Calculated properties

An O atom (bonded to 3 In and 1 Zn; 3.61 Å from the defect) at interstitial H (charge -1; as a hydroxyl; nearest metals Zn at 2.4 Å, Ga at 2.5 Å, In at 2.5 Å, In at 2.8 Å and Ga at 3.2 Å) in amorphous InGaZnO4 of low density (5.53 g/cm³) was studied in HSE06 on r2SCAN geometries (remark: such values missed their lab check; a learned potential made the glass; metals trap two of the electrons, and in HSE06 such forms are almost never as stable as charge +1; includes a lasting rearrangement of the glass), where its quadrupole coupling C_Q of ¹⁷O equals 2.30 MHz.